Simulation summary

Within G0W0@ωB97X-D3(BJ)//ωB97X-D3(BJ), gaseous Si(OEt)4 (name: tetraethoxysilane (TEOS)) (remark: not checked against measurements) is found to have an EB of occupied level 17 (numbered from the HOMO, degenerate levels grouped) of 20.4 eV, an EB of occupied level 18 (numbered from the HOMO, degenerate levels grouped) of 21.0 eV, an EB of occupied level 19 (numbered from the HOMO, degenerate levels grouped) of 24.1 eV, an EB of occupied level 20 (numbered from the HOMO, degenerate levels grouped) of 30.8 eV and an EB of occupied level 21 (numbered from the HOMO, degenerate levels grouped) of 31.8 eV.